First-principles data

formula & space group & system & method & remark & result \\
\hline
monoclinic Ti6HfN7 & #12 & ε = -2.4% along [001], all other strain components zero & SevenNet-0 (machine-learned potential) & - & E_strained − E_unstrained 7.129 meV/atom; stress along the uniaxial loading direction (positive for tension) -9.701 GPa \\
cubic BiSn & #221 & - & DFT (PBEsol) & doubtful: it includes the strain energy of another functional's geometry & relative energy vs. the Cmce polymorph 44.60 meV/atom \\
AgMn3NbO6 & R-3c & - & DFT (r2SCAN) & - & theoretical E_CBM − E_VBM over the mesh k-points only (may exceed the true E_g, taken as 0 if below 0.1 eV) 1.12 eV \\
monoclinic SnGa2CdSb4 & #8 & in the unit cell of CdAl2SnSb4 & DFT (PBEsol) & - & average nearest-neighbor distance 2.693 Å; mean Ga-site bond distance (CN = 4) 2.694 Å \\
orthorhombic ordered In0.5Ga0.5P0.5Sb0.5 & #25 & - & CHGNet 0.3.0 (machine-learned potential) & doubtful: it relaxed to a cell whose proportions differ from the given one's by over 8% & volume 27 Å³ per atom \\
orthorhombic NiIrTi2Si2 & #31 & - & DFT (r2SCAN) & - & density of states N(E) averaged over approximately E_F ± 0.4 eV 0.602 states/eV per atom \\
tetragonal TiNbSr2O6 & #123 & - & DFT (r2SCAN) & - & volume 13 Å³ per atom \\
gallium telluride & - & 2D form & HSE06@PBE & - & theoretical E_gap 2.0 eV \\
orthorhombic GaTlSTe & #69 & under 1 GPa & DFT (PBEsol) & - & density of states N(E) averaged over approximately E_F ± 0.2 eV 0.243 states/eV per atom \\
orthorhombic Nd5Eu2Li8Ge10 & #65 & - & PBE+U & - & volume 21 Å³ per atom \\
Ru2SnSi & P21 & - & MACE-MPA-0 (machine-learned potential) & - & shear modulus (VRH average) 79.74 GPa; Hill Young's modulus E_H 204.7 GPa \\
CaMoS2Cl & I-4m2 & +1.5% uniaxial strain along [100] & DFT-LDA & doubtful & E_strained − E_unstrained 1.125 meV/atom \\
cubic Ni2CoFe & #225 & - & DFT (PBE) & - & density of states N(E) averaged over approximately E_F ± 0.2 eV 1.838 states/eV per atom; mean Fermi velocity ⟨v_F⟩ 1.928 10⁵ m/s; spin polarization around the Fermi energy -82.73 %; largest single-site spin moment (m_max) 2.824 Bohr magnetons \\
ZrCl4 & P2/c & - & PBE+D3(BJ) & - & softest optical mode frequency at q = 0 (negative if unstable) 42.74 cm^-1; orientationally averaged electronic relative permittivity ε_r,∞ 3.372; directionally averaged long-wavelength refractive index 1.836 \\
hexagonal Sn2Al2CeLa & #187 & - & DFT (r2SCAN) & - & net spin moment 0.2 μ_B/atom \\
BiSbI6 & - & sheet, +2% uniaxial strain along a shortest lattice vector, other dimensions held & DFT (PBE) & - & ionization potential 6.4 eV \\